Calculated properties

* Ba2Au4In3Sb (barium gold indium antimonide) (C222), cadmium on the indium site (5-fold site), on 1 of 9 sublattice sites: rev-vdW-DF2 density of states within about 0.4 eV of the Fermi level 0.507 states/eV per atom
* FePd2Pt2 (Cm): r2SCAN density of states within about 0.4 eV of the Fermi level 0.926 states/eV per atom, spin polarisation near the Fermi level -37.90 %, shear modulus (Hill average) 66.54 GPa, Young's modulus (Hill average) 180.8 GPa, largest spin moment on one atom 3.525 μB, energy of mixing from FePt4 and FePd4 in the I4/m structure -15.23 meV/atom
* ScCu9In2 intermetallic (C2/m), neutral copper vacancy (site 1 of 3), 36-atom simulation cell: LDA density of states within about 0.4 eV of the Fermi level 0.482 states/eV per atom
* L12 Ni3Ge (Pm-3m): WC density of states within about 0.4 eV of the Fermi level 0.686 states/eV per atom
* Sr2IrCoSi2 (strontium iridium cobalt silicide) (P-4m2), neutral silicon vacancy, 24-atom simulation cell: HSE06 density of states within about 0.4 eV of the Fermi level 0.479 states/eV per atom
* W2Pt6Cu3Ag (I4mm): r2SCAN density of states within about 0.4 eV of the Fermi level 0.589 states/eV per atom, energy of mixing from WPt3Cu2 and WPt3Ag2 in the P4/mmm structure 16.69 meV/atom
* CaLaSe2 (P4/mmm), neutral Ca-on-La antisite, 32-atom cell: r²SCAN+SOC density of states within about 0.4 eV of the Fermi level 0.327 states/eV per atom
* B2 CoFe (Pm-3m), Cd substituting for Fe, 1 in 16: r2SCAN density of states within about 0.4 eV of the Fermi level 0.315 states/eV per atom, spin polarisation near the Fermi level -14.79 %, net spin moment of the cell 73.08 μB, largest spin moment on one atom 3.104 μB
* Zr6MnSn2 intermetallic (P-62m): HSE06 density of states within about 0.4 eV of the Fermi level 0.791 states/eV per atom
* Mg2BiO4 (magnesium bismuth oxide) (I41/amd), neutral oxygen vacancy, 28-atom simulation cell: r2SCAN density of states within about 0.4 eV of the Fermi level 0.195 states/eV per atom
* Ta3B2 (P4/mbm), S substituting for B, 1 in 12: PBEsol density of states within about 0.4 eV of the Fermi level 0.246 states/eV per atom
* Co4PdSe8 (I-4m2): OFR2 density of states within about 0.4 eV of the Fermi level 0.571 states/eV per atom
* Pd9Cu2Zn intermetallic (P4/mmm), aluminum on the zinc site, on 1 of 4 sublattice sites: PBEsol density of states within about 0.4 eV of the Fermi level 0.900 states/eV per atom
* Magnéli phase Ti6O11 (P-1): LDA density of states within about 0.4 eV of the Fermi level 0.541 states/eV per atom, spin polarisation near the Fermi level 14.74 %, largest spin moment on one atom 0.431 μB
* In3AgPdIrY3 (P3), magnesium on the indium site, on 1 of 9 sublattice sites: PBEsol density of states within about 0.4 eV of the Fermi level 0.568 states/eV per atom
* ordered Hf1.5Ti1.5Al (Pmmm): r2SCAN density of states within about 0.4 eV of the Fermi level 0.937 states/eV per atom
* Ni4Cu3Al7 (Amm2): mBEEF density of states within about 0.4 eV of the Fermi level 0.260 states/eV per atom
* Co (Fm-3m), In substituting for Co, 1 in 27: HSE06 density of states within about 0.4 eV of the Fermi level 0.356 states/eV per atom, spin polarisation near the Fermi level -53.12 %, net spin moment of the cell 48.12 μB, largest spin moment on one atom 2.001 μB
* Ta2Nb4C3 (tantalum niobium carbide) (Cm), neutral niobium vacancy (site 3 of 4), 27-atom simulation cell: r²SCAN+SOC density of states within about 0.4 eV of the Fermi level 0.432 states/eV per atom
* MoW2O8 (molybdenum tungsten oxide) (Amm2), niobium on the tungsten site (7-fold site), on 1 of 6 sublattice sites: r²SCAN+D3(BJ) density of states within about 0.4 eV of the Fermi level 0.215 states/eV per atom
* Mg5PdZn2 intermetallic (Fmmm), copper on the palladium site, on 1 of 4 sublattice sites: SOGGA (remark: doubtful) density of states within about 0.4 eV of the Fermi level 0.313 states/eV per atom
* NiAgCu2 intermetallic (I4/mmm), neutral copper-on-silver antisite, 32-atom simulation cell: r2SCAN density of states within about 0.4 eV of the Fermi level 0.604 states/eV per atom
* Y5Ir3 intermetallic (Cc): SOGGA11 density of states within about 0.4 eV of the Fermi level 0.705 states/eV per atom
* AuSc4SeS2 (P2/m), neutral selenium vacancy, 32-atom simulation cell: r²SCAN+SOC density of states within about 0.4 eV of the Fermi level 0.566 states/eV per atom
* Pt2Zn3Sn2 intermetallic (P63/mmc), indium on the zinc site (9-fold site), on 1 of 18 sublattice sites: r²SCAN+SOC density of states within about 0.4 eV of the Fermi level 0.252 states/eV per atom
* NbWMoS6 (niobium tungsten molybdenum sulfide) (P3m1), neutral niobium-on-molybdenum antisite, 36-atom simulation cell: r²SCAN+D3(BJ) density of states within about 0.4 eV of the Fermi level 0.336 states/eV per atom
* Mo3RuCN (C2): MVS density of states within about 0.4 eV of the Fermi level 0.647 states/eV per atom
* Pd5AuAs (P4/mmm): PBEsol density of states within about 0.4 eV of the Fermi level 0.543 states/eV per atom
* AlCu2Mn Heusler alloy, silicon on the aluminum site, with 25% silicon: LDA (VWN) (remark: doubtful: the k-mesh, or the interpolation on it, may be too coarse) density of states within about 0.4 eV of the Fermi level 0.408 states/eV per atom, spin polarisation near the Fermi level -21.26 %
* Hf5In3 intermetallic (P63/mcm), neutral hafnium vacancy (8-fold site), 32-atom simulation cell: HSE06 density of states within about 0.4 eV of the Fermi level 0.623 states/eV per atom
* Nb6Mo5Al intermetallic (C2/m), neutral molybdenum vacancy (site 3 of 3), 24-atom simulation cell: OFR2 density of states within about 0.4 eV of the Fermi level 0.738 states/eV per atom
* hcp Ti, substitutional cadmium, on 1 of 36 sublattice sites: r2SCAN density of states within about 0.4 eV of the Fermi level 1.132 states/eV per atom